Simulation summary

| formula | symmetry | case | functional | remark | result | measured |
|---|---|---|---|---|---|---|
| monoclinic S2Se4Sn2Zr | C2/m, monoclinic | - | optB86b-vdW | doubtful: it includes the strain energy of another functional's geometry | formation energy from the elements -0.72 eV/atom | - |
| orthorhombic Ca4Cl5Sb | Immm, orthorhombic | - | optB86b-vdW | - | calculated VBM–CBM gap 1.26 eV | - |
| rhombohedral AsGa5PSb3 | R3m, rhombohedral | +1% uniaxial strain parallel to [11-20] | PBEsol | without LO-TO splitting | highest phonon wavenumber at q = 0 (without LO–TO splitting) 337 cm^-1 | - |
| trigonal Ga2AlAs3 (gallium aluminum arsenide) | P3m1, trigonal | at 4 GPa | HSE12s | - | calculated VBM–CBM gap 1.95 eV | - |
| bromellite (beryllium monoxide) | - | - | HSE06+BSE | - | exciton binding energy (lowest direct state) 0.661 eV; lowest optically allowed excitonic transition energy 8.861 eV; index of refraction n at a wavelength of 589 nm accounting for electron-hole attraction 1.792 | exciton binding energy = 175 meV (wurtzite), refractive index = 1.719 (hexagonal, 293 K) |
| Ru2AuAl3 | P4/mmm | - | PBEsol | - | formation energy from the elements -0.64 eV/atom | - |
| tetragonal Mg3HgO4 (magnesium mercury oxide) | P4/nmm, tetragonal | - | LDA | doubtful: it includes the strain energy of another functional's geometry | formation energy from the elements -2.39 eV/atom | - |
| CdInAsS | R3m | - | HSE06 | - | calculated VBM–CBM gap 0.90 eV | - |